Relaxed structures from a DFT study of a neutral O atom on P's site in clean InP(001)-2×4 with mixed dimers

They can include metastable forms and reference structures, such as a clean host or a free molecule. Learned potentials proposed many of the starting structures, and made any amorphous part.

A slab (H24In82OP81, net moment 1 μB), relaxed in r2SCAN+rVV10 with the first 56 atoms held:
188
Lattice="16.6476 0 0 0 16.6476 0 0 0 27.5" pbc="T T F"
H 0.994 0 6
H 3.168 0 6
H 7.33 0 6
H 9.317 0 6
H 11.492 0 6
H 15.654 0 6
H 3.168 4.162 6
H 5.155 4.162 6
H 7.33 4.162 6
H 11.492 4.162 6
H 13.479 4.162 6
H 15.654 4.162 6
H 0.994 8.324 6
H 3.168 8.324 6
H 7.33 8.324 6
H 9.317 8.324 6
H 11.492 8.324 6
H 15.654 8.324 6
H 3.168 12.486 6
H 5.155 12.486 6
H 7.33 12.486 6
H 11.492 12.486 6
H 13.479 12.486 6
H 15.654 12.486 6
P 2.081 0 6.929
P 6.243 0 6.929
P 10.405 0 6.929
P 14.567 0 6.929
P 2.081 4.162 6.929
P 6.243 4.162 6.929
P 10.405 4.162 6.929
P 14.567 4.162 6.929
P 2.081 8.324 6.929
P 6.243 8.324 6.929
P 10.405 8.324 6.929
P 14.567 8.324 6.929
P 2.081 12.486 6.929
P 6.243 12.486 6.929
P 10.405 12.486 6.929
P 14.567 12.486 6.929
In 2.081 2.081 8.4
In 6.243 2.081 8.4
In 10.405 2.081 8.4
In 14.567 2.081 8.4
In 2.081 6.243 8.4
In 6.243 6.243 8.4
In 10.405 6.243 8.4
In 14.567 6.243 8.4
In 2.081 10.405 8.4
In 6.243 10.405 8.4
In 10.405 10.405 8.4
In 14.567 10.405 8.4
In 2.081 14.567 8.4
In 6.243 14.567 8.4
In 10.405 14.567 8.4
In 14.567 14.567 8.4
P 4.174 2.041 9.875
P 12.513 2.041 9.874
P 0.023 2.099 9.872
P 8.343 2.109 9.871
P 0.021 6.215 9.868
P 8.344 6.213 9.868
P 4.177 6.28 9.877
P 12.512 6.278 9.878
P 0.021 10.431 9.872
P 4.174 10.371 9.875
P 8.344 10.435 9.87
P 12.514 10.369 9.876
P 0.021 14.543 9.867
P 8.344 14.54 9.868
P 4.177 14.606 9.877
P 12.512 14.604 9.877
In 4.184 4.158 11.307
In 12.555 4.157 11.306
In 0.048 8.321 11.32
In 8.367 8.323 11.312
In 4.182 12.488 11.31
In 12.554 12.486 11.309
In 0.049 16.641 11.329
In 8.365 16.646 11.318
In 4.232 0.001 11.401
In 12.601 0 11.397
In 0.103 4.159 11.356
In 8.416 4.163 11.369
In 4.23 8.327 11.396
In 12.605 8.325 11.394
In 0.096 12.491 11.358
In 8.415 12.491 11.368
P 6.317 0.005 12.842
P 10.464 0.003 12.792
P 2.145 4.168 12.848
P 6.28 4.156 12.763
P 10.504 4.153 12.806
P 14.652 4.152 12.788
P 2.111 8.318 12.835
P 6.318 8.33 12.831
P 10.466 8.328 12.784
P 2.138 12.5 12.845
P 6.282 12.492 12.764
P 10.501 12.487 12.806
P 14.648 12.494 12.797
P 2.116 16.635 12.845
P 14.676 8.317 12.875
P 14.671 16.636 12.878
In 10.494 6.243 14.248
In 2.102 2.084 14.309
In 6.32 2.109 14.278
In 10.461 2.079 14.275
In 14.685 2.104 14.306
In 2.112 6.239 14.336
In 6.273 6.218 14.251
In 14.697 6.198 14.306
In 2.089 10.415 14.301
In 6.312 10.437 14.264
In 10.461 10.406 14.263
In 14.693 10.438 14.299
In 6.274 14.545 14.271
In 14.677 14.533 14.334
In 10.483 14.568 14.262
In 2.105 14.558 14.353
P 4.215 2.115 15.722
P 12.57 2.093 15.715
P 8.384 6.206 15.655
P 12.587 6.192 15.715
P 4.206 10.447 15.699
P 12.571 10.434 15.699
P 8.389 10.458 15.733
P 8.383 14.547 15.684
P 12.562 14.53 15.749
P 8.393 2.127 15.756
P 4.215 6.245 15.764
P 4.212 14.52 15.779
P 0.068 2.088 15.867
P 0.068 6.214 15.887
P 0.065 10.425 15.867
P 0.058 14.555 15.904
In 4.193 0.019 17.142
In 12.597 0.005 17.146
In 8.355 8.299 17.077
In 12.643 8.324 17.084
In 8.386 16.628 17.134
In 12.532 4.134 17.231
In 4.26 4.16 17.241
In 8.399 4.221 17.241
In 4.183 8.388 17.156
In 8.35 12.536 17.239
In 12.509 12.456 17.243
In 0.096 8.326 17.349
In 4.242 12.431 17.288
In 0.061 0.014 17.381
In 0.084 4.138 17.411
In 0.081 12.477 17.425
P 10.503 8.163 18.432
P 6.301 8.332 18.545
P 6.294 16.599 18.563
P 10.488 16.561 18.559
P 10.447 4.207 18.748
P 2.2 0.078 18.84
P 6.355 4.24 18.752
P 2.194 8.432 18.83
P 14.605 8.379 18.809
P 6.347 12.488 18.787
P 10.401 12.537 18.753
P 14.576 0.046 18.854
P 2.219 4.101 18.892
P 14.58 4.075 18.874
P 2.195 12.416 18.902
P 14.558 12.421 18.879
In 13.612 6.248 19.789
In 3.17 6.295 19.787
In 3.196 14.581 19.807
In 13.534 14.57 19.836
In 10.346 10.242 19.853
In 6.484 2.031 20.048
In 10.297 1.995 20.039
In 13.32 2.046 20.03
In 3.467 2.061 20.029
In 13.354 10.362 20.001
In 6.556 10.302 20.238
In 10.824 6.303 20.294
In 5.975 6.372 20.257
In 3.345 10.399 20.305
In 6.008 14.605 20.287
In 10.723 14.617 20.357
O 8.577 9.639 20.85
In 8.421 7.519 21.16
In 8.34 15.77 21.355
P 8.392 1.658 21.712

A slab (H24In82OP81, net moment 1 μB), relaxed in r2SCAN+rVV10 with the first 56 atoms held:
188
Lattice="16.6476 0 0 0 16.6476 0 0 0 27.5" pbc="T T F"
H 0.994 0 6
H 3.168 0 6
H 7.33 0 6
H 9.317 0 6
H 11.492 0 6
H 15.654 0 6
H 3.168 4.162 6
H 5.155 4.162 6
H 7.33 4.162 6
H 11.492 4.162 6
H 13.479 4.162 6
H 15.654 4.162 6
H 0.994 8.324 6
H 3.168 8.324 6
H 7.33 8.324 6
H 9.317 8.324 6
H 11.492 8.324 6
H 15.654 8.324 6
H 3.168 12.486 6
H 5.155 12.486 6
H 7.33 12.486 6
H 11.492 12.486 6
H 13.479 12.486 6
H 15.654 12.486 6
P 2.081 0 6.929
P 6.243 0 6.929
P 10.405 0 6.929
P 14.567 0 6.929
P 2.081 4.162 6.929
P 6.243 4.162 6.929
P 10.405 4.162 6.929
P 14.567 4.162 6.929
P 2.081 8.324 6.929
P 6.243 8.324 6.929
P 10.405 8.324 6.929
P 14.567 8.324 6.929
P 2.081 12.486 6.929
P 6.243 12.486 6.929
P 10.405 12.486 6.929
P 14.567 12.486 6.929
In 2.081 2.081 8.4
In 6.243 2.081 8.4
In 10.405 2.081 8.4
In 14.567 2.081 8.4
In 2.081 6.243 8.4
In 6.243 6.243 8.4
In 10.405 6.243 8.4
In 14.567 6.243 8.4
In 2.081 10.405 8.4
In 6.243 10.405 8.4
In 10.405 10.405 8.4
In 14.567 10.405 8.4
In 2.081 14.567 8.4
In 6.243 14.567 8.4
In 10.405 14.567 8.4
In 14.567 14.567 8.4
P 4.173 2.047 9.873
P 0.023 2.117 9.875
P 8.345 2.111 9.866
P 12.513 2.051 9.879
P 0.022 6.219 9.87
P 8.344 6.214 9.865
P 4.176 6.281 9.875
P 12.511 6.282 9.879
P 0.022 10.426 9.873
P 4.174 10.369 9.874
P 8.344 10.434 9.867
P 12.513 10.368 9.878
P 0.021 14.528 9.871
P 8.346 14.535 9.863
P 4.175 14.602 9.874
P 12.511 14.593 9.88
In 4.176 4.163 11.308
In 12.551 4.169 11.319
In 0.047 8.321 11.328
In 8.366 8.323 11.306
In 4.173 12.484 11.309
In 12.547 12.476 11.325
In 0.045 16.643 11.306
In 8.373 16.645 11.302
In 4.228 0.001 11.389
In 12.612 -0.001 11.385
In 0.107 4.176 11.374
In 8.424 4.164 11.363
In 4.23 8.327 11.394
In 12.6 8.326 11.4
In 0.098 12.475 11.375
In 8.423 12.487 11.364
P 6.283 4.151 12.748
P 6.283 12.495 12.745
P 6.322 0.002 12.81
P 10.495 4.175 12.822
P 14.65 4.17 12.803
P 2.116 8.316 12.841
P 6.32 8.329 12.824
P 10.457 8.332 12.789
P 10.49 12.463 12.829
P 14.643 12.484 12.81
P 2.105 16.636 12.819
P 10.474 16.646 12.768
P 2.152 4.194 12.873
P 14.673 8.317 12.879
P 2.145 12.474 12.867
P 14.682 16.639 12.867
In 6.323 2.096 14.25
In 10.476 2.07 14.249
In 6.285 6.208 14.23
In 6.315 10.447 14.241
In 6.284 14.552 14.245
In 10.493 14.572 14.248
In 2.088 2.078 14.288
In 14.694 2.105 14.297
In 14.684 6.215 14.331
In 10.466 6.267 14.275
In 2.109 10.386 14.34
In 10.428 10.383 14.305
In 14.671 10.425 14.317
In 14.695 14.539 14.326
In 2.094 14.565 14.33
In 2.129 6.27 14.379
P 4.21 2.077 15.676
P 8.403 2.099 15.709
P 12.578 2.091 15.695
P 8.348 6.239 15.697
P 12.56 6.206 15.734
P 4.254 10.424 15.729
P 12.546 10.412 15.724
P 4.21 14.54 15.725
P 12.578 14.544 15.722
P 8.388 14.555 15.656
P 4.268 6.255 15.79
P 8.336 10.442 15.779
P 0.071 2.093 15.865
P 0.066 6.228 15.905
P 0.057 10.43 15.869
P 0.069 14.552 15.907
In 4.204 0.003 17.13
In 12.608 0.009 17.133
In 12.511 8.313 17.144
In 8.388 16.624 17.12
In 4.256 4.107 17.182
In 12.533 4.124 17.215
In 8.408 4.178 17.182
In 8.188 8.306 17.168
In 4.364 8.386 17.213
In 4.246 12.474 17.237
In 12.536 12.475 17.215
In 8.366 12.565 17.229
In 0.068 0.017 17.378
In 0.077 4.141 17.416
In 0.066 8.347 17.362
In 0.093 12.474 17.44
O 6.298 8.311 18.271
P 10.353 8.242 18.546
P 10.495 16.577 18.534
P 6.353 4.232 18.646
P 6.301 16.595 18.556
P 10.44 4.196 18.706
P 6.331 12.483 18.709
P 10.439 12.577 18.694
P 2.214 0.052 18.832
P 14.582 0.056 18.845
P 2.248 8.403 18.756
P 14.546 8.396 18.814
P 2.237 4.081 18.866
P 14.569 4.087 18.871
P 2.238 12.388 18.88
P 14.562 12.425 18.873
In 3.258 6.277 19.658
In 13.574 6.255 19.782
In 3.215 14.552 19.809
In 13.543 14.575 19.826
In 6.112 6.552 19.876
In 6.228 10.131 19.867
In 3.478 2.042 20
In 10.293 2.001 20.019
In 13.315 2.05 20.019
In 6.479 2.051 20.03
In 10.25 10.378 19.969
In 13.291 10.397 20.009
In 10.78 6.245 20.304
In 3.276 10.319 20.293
In 6.028 14.57 20.285
In 10.729 14.625 20.316
In 8.451 7.51 21.145
In 8.354 15.767 21.329
P 8.248 10.001 21.48
P 8.388 1.661 21.687

A slab (H24In82OP81, net moment 1 μB), relaxed in r2SCAN+rVV10 with the first 56 atoms held:
188
Lattice="16.6476 0 0 0 16.6476 0 0 0 27.5" pbc="T T F"
H 0.994 0 6
H 3.168 0 6
H 7.33 0 6
H 9.317 0 6
H 11.492 0 6
H 15.654 0 6
H 3.168 4.162 6
H 5.155 4.162 6
H 7.33 4.162 6
H 11.492 4.162 6
H 13.479 4.162 6
H 15.654 4.162 6
H 0.994 8.324 6
H 3.168 8.324 6
H 7.33 8.324 6
H 9.317 8.324 6
H 11.492 8.324 6
H 15.654 8.324 6
H 3.168 12.486 6
H 5.155 12.486 6
H 7.33 12.486 6
H 11.492 12.486 6
H 13.479 12.486 6
H 15.654 12.486 6
P 2.081 0 6.929
P 6.243 0 6.929
P 10.405 0 6.929
P 14.567 0 6.929
P 2.081 4.162 6.929
P 6.243 4.162 6.929
P 10.405 4.162 6.929
P 14.567 4.162 6.929
P 2.081 8.324 6.929
P 6.243 8.324 6.929
P 10.405 8.324 6.929
P 14.567 8.324 6.929
P 2.081 12.486 6.929
P 6.243 12.486 6.929
P 10.405 12.486 6.929
P 14.567 12.486 6.929
In 2.081 2.081 8.4
In 6.243 2.081 8.4
In 10.405 2.081 8.4
In 14.567 2.081 8.4
In 2.081 6.243 8.4
In 6.243 6.243 8.4
In 10.405 6.243 8.4
In 14.567 6.243 8.4
In 2.081 10.405 8.4
In 6.243 10.405 8.4
In 10.405 10.405 8.4
In 14.567 10.405 8.4
In 2.081 14.567 8.4
In 6.243 14.567 8.4
In 10.405 14.567 8.4
In 14.567 14.567 8.4
P 4.174 2.041 9.874
P 12.513 2.045 9.878
P 0.022 2.103 9.873
P 8.345 2.11 9.867
P 0.022 6.217 9.87
P 8.345 6.217 9.865
P 4.176 6.281 9.876
P 12.511 6.28 9.879
P 0.023 10.423 9.875
P 4.173 10.37 9.874
P 8.345 10.437 9.867
P 12.513 10.368 9.879
P 0.022 14.544 9.87
P 8.345 14.537 9.864
P 4.175 14.601 9.874
P 12.511 14.607 9.88
In 4.184 4.16 11.303
In 12.554 4.161 11.313
In 0.054 8.315 11.333
In 8.373 8.327 11.308
In 4.179 12.485 11.31
In 12.558 12.487 11.311
In 0.05 16.646 11.332
In 8.373 16.644 11.307
In 12.595 0.004 11.405
In 0.098 4.162 11.36
In 8.42 4.165 11.36
In 4.225 8.328 11.394
In 12.599 8.324 11.401
In 0.093 12.486 11.357
In 8.421 12.49 11.365
In 4.225 16.644 11.395
P 6.286 4.161 12.749
P 10.454 0.017 12.802
P 2.145 4.162 12.846
P 10.498 4.16 12.81
P 14.65 4.167 12.798
P 6.319 8.344 12.817
P 10.458 8.325 12.797
P 2.135 12.492 12.845
P 6.284 12.488 12.753
P 10.505 12.491 12.804
P 14.651 12.488 12.803
P 6.321 16.637 12.816
P 2.12 8.299 12.856
P 14.674 8.322 12.877
P 2.118 16.642 12.851
P 14.671 16.632 12.878
In 6.322 2.093 14.234
In 6.288 6.235 14.223
In 2.113 2.092 14.326
In 10.439 2.096 14.291
In 14.682 2.105 14.295
In 10.476 6.237 14.267
In 14.687 6.214 14.321
In 2.087 10.408 14.305
In 6.321 10.442 14.262
In 10.467 10.413 14.265
In 14.685 10.434 14.315
In 6.286 14.538 14.257
In 14.683 14.528 14.338
In 2.092 14.556 14.345
In 10.485 14.573 14.261
In 2.123 6.211 14.357
P 4.256 2.103 15.715
P 12.564 2.101 15.698
P 8.357 6.222 15.681
P 12.57 6.233 15.726
P 4.212 10.448 15.696
P 12.566 10.443 15.716
P 8.394 10.474 15.733
P 4.211 14.54 15.742
P 8.383 14.542 15.68
P 12.565 14.531 15.741
P 8.348 2.132 15.761
P 4.258 6.187 15.764
P 0.064 2.069 15.853
P 0.07 6.225 15.894
P 0.067 10.413 15.881
P 0.061 14.542 15.916
In 4.212 0.013 17.147
In 12.608 0.011 17.127
In 8.395 8.331 17.092
In 4.217 8.354 17.097
In 12.602 8.35 17.134
In 8.364 16.623 17.129
In 8.219 4.221 17.246
In 12.469 4.151 17.194
In 4.248 12.473 17.241
In 4.409 4.104 17.267
In 8.381 12.544 17.253
In 12.504 12.471 17.257
In 0.075 0.007 17.395
In 0.087 4.125 17.377
In 0.072 8.325 17.379
In 0.045 12.461 17.441
O 6.352 4.193 18.392
P 6.308 8.194 18.506
P 10.487 8.241 18.533
P 10.489 16.579 18.513
P 6.297 0.016 18.569
P 10.341 4.23 18.672
P 14.573 0.049 18.846
P 2.226 0.103 18.823
P 2.27 4.082 18.789
P 14.555 4.077 18.82
P 2.236 8.376 18.82
P 14.586 8.396 18.843
P 6.332 12.521 18.757
P 10.415 12.539 18.779
P 2.205 12.429 18.891
P 14.537 12.431 18.906
In 3.296 6.217 19.664
In 13.597 6.237 19.757
In 3.198 14.611 19.804
In 6.332 2.275 19.901
In 13.497 14.59 19.853
In 10.295 2.03 19.963
In 13.309 2.058 19.986
In 6.152 5.934 19.965
In 6.436 10.269 20.026
In 10.246 10.3 20.033
In 3.451 10.388 20.002
In 13.293 10.382 20.044
In 3.35 2.121 20.207
In 10.817 6.24 20.281
In 5.998 14.648 20.314
In 10.664 14.667 20.34
In 8.403 7.297 21.167
In 8.292 15.943 21.295
P 8.328 1.846 21.545
P 8.331 9.818 21.677

A slab (H24In82OP81, net moment 1 μB), relaxed in r2SCAN+rVV10 with the first 56 atoms held:
188
Lattice="16.6476 0 0 0 16.6476 0 0 0 27.5" pbc="T T F"
H 0.994 0 6
H 3.168 0 6
H 7.33 0 6
H 9.317 0 6
H 11.492 0 6
H 15.654 0 6
H 3.168 4.162 6
H 5.155 4.162 6
H 7.33 4.162 6
H 11.492 4.162 6
H 13.479 4.162 6
H 15.654 4.162 6
H 0.994 8.324 6
H 3.168 8.324 6
H 7.33 8.324 6
H 9.317 8.324 6
H 11.492 8.324 6
H 15.654 8.324 6
H 3.168 12.486 6
H 5.155 12.486 6
H 7.33 12.486 6
H 11.492 12.486 6
H 13.479 12.486 6
H 15.654 12.486 6
P 2.081 0 6.929
P 6.243 0 6.929
P 10.405 0 6.929
P 14.567 0 6.929
P 2.081 4.162 6.929
P 6.243 4.162 6.929
P 10.405 4.162 6.929
P 14.567 4.162 6.929
P 2.081 8.324 6.929
P 6.243 8.324 6.929
P 10.405 8.324 6.929
P 14.567 8.324 6.929
P 2.081 12.486 6.929
P 6.243 12.486 6.929
P 10.405 12.486 6.929
P 14.567 12.486 6.929
In 2.081 2.081 8.4
In 6.243 2.081 8.4
In 10.405 2.081 8.4
In 14.567 2.081 8.4
In 2.081 6.243 8.4
In 6.243 6.243 8.4
In 10.405 6.243 8.4
In 14.567 6.243 8.4
In 2.081 10.405 8.4
In 6.243 10.405 8.4
In 10.405 10.405 8.4
In 14.567 10.405 8.4
In 2.081 14.567 8.4
In 6.243 14.567 8.4
In 10.405 14.567 8.4
In 14.567 14.567 8.4
P 4.176 2.04 9.872
P 0.02 2.101 9.866
P 8.344 2.11 9.872
P 12.513 2.051 9.879
P 0.02 6.213 9.865
P 8.345 6.213 9.87
P 4.178 6.278 9.876
P 12.512 6.28 9.881
P 0.02 10.431 9.868
P 4.175 10.37 9.874
P 8.345 10.437 9.871
P 12.514 10.368 9.879
P 0.019 14.543 9.864
P 8.344 14.538 9.871
P 4.178 14.607 9.874
P 12.512 14.597 9.883
In 8.358 -0.001 11.32
In 4.19 4.156 11.304
In 12.557 4.166 11.323
In 0.046 8.32 11.311
In 8.375 8.324 11.312
In 4.188 12.489 11.304
In 12.556 12.479 11.324
In 0.046 16.644 11.321
In 4.232 0.002 11.399
In 12.591 0.003 11.392
In 0.092 4.157 11.353
In 8.422 4.163 11.372
In 4.235 8.326 11.391
In 12.606 8.325 11.401
In 0.086 12.491 11.353
In 8.421 12.489 11.373
P 6.311 0.005 12.846
P 10.455 0.007 12.791
P 2.141 4.145 12.827
P 6.285 4.151 12.764
P 10.502 4.163 12.821
P 14.657 4.173 12.809
P 2.111 8.315 12.821
P 6.324 8.333 12.827
P 10.468 8.331 12.795
P 2.137 12.513 12.825
P 6.282 12.49 12.766
P 10.501 12.478 12.824
P 14.653 12.475 12.815
P 2.112 16.642 12.833
P 14.684 8.315 12.876
P 14.668 16.645 12.862
In 6.297 6.219 14.24
In 2.098 2.077 14.317
In 6.298 2.107 14.291
In 10.446 2.08 14.282
In 14.682 2.105 14.301
In 2.096 6.216 14.292
In 14.716 6.221 14.34
In 10.503 6.253 14.269
In 2.084 10.426 14.262
In 6.327 10.434 14.264
In 10.47 10.397 14.292
In 14.708 10.413 14.326
In 6.263 14.543 14.274
In 14.671 14.543 14.313
In 2.095 14.569 14.335
In 10.473 14.573 14.262
P 4.199 2.122 15.74
P 12.566 2.095 15.701
P 4.204 6.192 15.705
P 8.386 6.217 15.678
P 12.598 6.209 15.736
P 4.193 10.45 15.672
P 12.588 10.419 15.725
P 12.563 14.549 15.727
P 8.37 14.552 15.69
P 8.374 2.127 15.76
P 8.384 10.45 15.759
P 4.192 14.527 15.771
P 0.059 2.085 15.863
P 0.112 6.203 15.91
P 0.108 10.423 15.882
P 0.048 14.572 15.878
In 4.133 8.333 17.021
In 12.592 0.014 17.14
In 8.365 8.293 17.123
In 12.671 8.319 17.142
In 8.364 16.634 17.146
In 4.169 0.019 17.153
In 12.54 4.129 17.223
In 8.379 12.547 17.245
In 12.52 12.482 17.217
In 4.212 4.176 17.273
In 8.368 4.218 17.253
In 4.178 12.43 17.258
In 0.051 0.015 17.382
In 0.1 4.11 17.438
In 0.317 8.32 17.35
In 0.083 12.511 17.399
O 2.32 8.323 18.25
P 10.513 8.235 18.51
P 6.194 8.283 18.543
P 10.479 16.576 18.546
P 6.268 16.591 18.574
P 10.446 4.199 18.714
P 6.311 4.262 18.749
P 10.439 12.526 18.728
P 6.289 12.559 18.744
P 14.563 0.053 18.85
P 14.745 8.352 18.829
P 2.178 0.065 18.851
P 14.571 4.083 18.869
P 2.206 4.228 18.902
P 2.16 12.33 18.885
P 14.568 12.455 18.851
In 13.602 6.26 19.816
In 3.154 14.528 19.797
In 13.517 14.583 19.842
In 3.101 9.878 19.888
In 6.792 10.36 19.86
In 13.444 10.352 19.927
In 6.434 2.046 20.036
In 10.283 2.006 20.032
In 3.407 2.132 20.002
In 13.309 2.061 20.023
In 2.844 6.62 19.954
In 10.47 10.303 20.018
In 5.865 6.342 20.331
In 10.758 6.274 20.281
In 5.964 14.637 20.347
In 10.696 14.607 20.307
In 8.356 7.394 21.289
In 8.343 15.782 21.345
P 8.513 9.947 21.639
P 8.363 1.67 21.688

A slab (H24In82OP81, net moment 1 μB), relaxed in r2SCAN+rVV10 with the first 56 atoms held:
188
Lattice="16.6476 0 0 0 16.6476 0 0 0 27.5" pbc="T T F"
H 0.994 0 6
H 3.168 0 6
H 7.33 0 6
H 9.317 0 6
H 11.492 0 6
H 15.654 0 6
H 3.168 4.162 6
H 5.155 4.162 6
H 7.33 4.162 6
H 11.492 4.162 6
H 13.479 4.162 6
H 15.654 4.162 6
H 0.994 8.324 6
H 3.168 8.324 6
H 7.33 8.324 6
H 9.317 8.324 6
H 11.492 8.324 6
H 15.654 8.324 6
H 3.168 12.486 6
H 5.155 12.486 6
H 7.33 12.486 6
H 11.492 12.486 6
H 13.479 12.486 6
H 15.654 12.486 6
P 2.081 0 6.929
P 6.243 0 6.929
P 10.405 0 6.929
P 14.567 0 6.929
P 2.081 4.162 6.929
P 6.243 4.162 6.929
P 10.405 4.162 6.929
P 14.567 4.162 6.929
P 2.081 8.324 6.929
P 6.243 8.324 6.929
P 10.405 8.324 6.929
P 14.567 8.324 6.929
P 2.081 12.486 6.929
P 6.243 12.486 6.929
P 10.405 12.486 6.929
P 14.567 12.486 6.929
In 2.081 2.081 8.4
In 6.243 2.081 8.4
In 10.405 2.081 8.4
In 14.567 2.081 8.4
In 2.081 6.243 8.4
In 6.243 6.243 8.4
In 10.405 6.243 8.4
In 14.567 6.243 8.4
In 2.081 10.405 8.4
In 6.243 10.405 8.4
In 10.405 10.405 8.4
In 14.567 10.405 8.4
In 2.081 14.567 8.4
In 6.243 14.567 8.4
In 10.405 14.567 8.4
In 14.567 14.567 8.4
P 4.175 2.044 9.873
P 12.514 2.046 9.879
P 0.02 2.103 9.868
P 8.345 2.109 9.871
P 0.02 6.219 9.865
P 8.345 6.216 9.87
P 4.177 6.282 9.875
P 12.512 6.278 9.881
P 0.02 10.433 9.867
P 4.176 10.373 9.872
P 8.343 10.436 9.872
P 12.512 10.363 9.879
P 0.019 14.534 9.864
P 8.344 14.537 9.871
P 4.178 14.599 9.874
P 12.511 14.607 9.882
In 4.185 4.162 11.305
In 12.556 4.161 11.318
In 0.042 8.327 11.312
In 8.37 8.325 11.317
In 4.185 12.484 11.315
In 12.544 12.483 11.31
In 0.038 16.638 11.311
In 8.372 16.645 11.317
In 12.604 0.006 11.405
In 0.094 4.163 11.351
In 8.424 4.164 11.367
In 4.238 8.331 11.389
In 12.604 8.321 11.404
In 0.099 12.485 11.363
In 8.408 12.488 11.377
In 4.236 16.645 11.388
P 6.318 -0.001 12.832
P 10.465 0.009 12.799
P 2.138 4.171 12.834
P 6.286 4.158 12.758
P 10.503 4.157 12.818
P 14.655 4.165 12.804
P 2.112 8.341 12.813
P 6.319 8.339 12.834
P 10.464 8.326 12.797
P 6.276 12.485 12.781
P 10.493 12.48 12.815
P 14.643 12.481 12.788
P 2.109 16.617 12.81
P 14.681 0 12.883
P 14.683 8.309 12.88
P 2.144 12.488 12.85
In 6.292 6.223 14.242
In 2.083 2.062 14.258
In 6.325 2.104 14.261
In 10.467 2.083 14.289
In 14.704 2.117 14.319
In 10.496 6.243 14.268
In 14.708 6.204 14.338
In 2.091 6.265 14.291
In 2.103 10.409 14.322
In 6.299 10.431 14.293
In 10.449 10.401 14.283
In 14.684 10.43 14.303
In 6.265 14.549 14.275
In 14.677 14.525 14.311
In 2.103 14.557 14.338
In 10.477 14.569 14.263
P 4.191 2.089 15.667
P 12.586 2.097 15.72
P 4.197 6.249 15.705
P 8.381 6.231 15.679
P 12.591 6.222 15.736
P 4.204 10.417 15.748
P 12.567 10.418 15.704
P 8.373 14.542 15.69
P 12.569 14.521 15.725
P 8.382 2.119 15.756
P 8.377 10.447 15.76
P 4.199 14.569 15.776
P 0.104 2.08 15.873
P 0.103 6.259 15.904
P 0.061 10.424 15.865
P 0.053 14.524 15.877
In 4.155 4.154 17.116
In 8.365 8.305 17.147
In 12.609 8.339 17.145
In 8.376 16.619 17.136
In 12.6 16.634 17.123
In 4.136 0.065 17.171
In 8.357 4.225 17.227
In 12.586 4.152 17.223
In 4.169 8.311 17.186
In 12.527 12.451 17.226
In 4.225 12.476 17.25
In 8.373 12.534 17.254
In 0.301 4.161 17.37
In 0.082 8.372 17.401
In 0.072 12.464 17.428
In 0.092 16.614 17.353
O 2.3 4.161 18.28
P 10.489 8.244 18.537
P 10.495 16.553 18.535
P 6.277 8.221 18.585
P 6.254 16.597 18.58
P 6.218 4.222 18.711
P 10.451 4.196 18.691
P 6.319 12.549 18.75
P 10.438 12.51 18.73
P 14.597 0.021 18.812
P 2.161 0.168 18.838
P 2.192 8.264 18.85
P 14.577 8.381 18.849
P 14.714 4.13 18.856
P 2.201 12.438 18.911
P 14.557 12.406 18.878
In 6.831 2.052 19.845
In 13.563 6.237 19.836
In 13.552 14.561 19.823
In 3.179 14.655 19.811
In 13.455 2.088 19.914
In 3.011 2.612 19.926
In 10.495 1.995 20.016
In 2.803 5.914 19.982
In 3.407 10.314 19.995
In 6.426 10.33 20.039
In 10.264 10.307 20.038
In 13.301 10.369 20.033
In 10.697 6.266 20.282
In 6.004 14.623 20.342
In 10.746 14.583 20.299
In 5.819 6.268 20.36
In 8.276 7.404 21.296
In 8.409 15.759 21.327
P 8.536 1.666 21.649
P 8.348 9.946 21.689
